Computed values

We ran r2SCAN+U on potassium thallium uranium iodide (KTl2UI6) (space group R3, #146) and found that its upper limit of the phonon spectrum is 131 cm-1, its frequency of the highest longitudinal optical (LO) mode at the Γ point is 131 cm-1, its average phonon wavenumber is 60 cm-1, its Debye temperature from the mean phonon frequency is 114 K, its maximum phonon gap is 11 cm-1 and its zero-point energy (ZPE) is 11.1 meV atom⁻¹.
We ran r2SCAN + SOC on electrons in Ba2SrO3 (space group P-3m1) and found that its S at carrier concentration 1e+18 cm⁻³ and T = 600 K is -609 μV K⁻¹, its S at carrier concentration 1e+19 cm⁻³ and T = 600 K is -411 μV K⁻¹, its S at carrier concentration 1e+20 cm⁻³ and T = 600 K is -220 μV K⁻¹ and its S at carrier concentration 1e+21 cm⁻³ and T = 600 K is -71 μV K⁻¹.
We ran r2SCAN meta-GGA on ErAu3 intermetallic (space group Pmmn, #59) and found that its phonon energy at which the cumulative resistivity at 77 K reaches 50% of its total is 7.7 meV.
We ran r2SCAN meta-GGA on lutetium copper sulfide (LuCuS2) (space group P3m1, #156) (at 600 kelvin) and found that its lattice thermal conductivity is 2.4 W/m-K, its lattice thermal conductivity κl in the absence of isotopic disorder is 2.4 W/m-K, its lattice thermal conductivity κL for 100 nm grains is 1.6 W/m-K, its lattice thermal diffusivity is 1.2 mm²/s, its CV per unit volume is 2.09 MJ/(m³ K) and its heat-capacity-weighted anharmonic phonon linewidth as a percentage of frequency is 7.8.